Computed values

crystal & symmetry & theory & remark & mixing energy relative to Cs2CaI4 and Cs2CaCl4 in the I4/mmm structure [meV atom⁻¹] \\
\hline
Cs2CaICl3 & Immm & r2SCAN meta-GGA & doubtful: the cell and its end members may not have kept one structure & 63.15 \\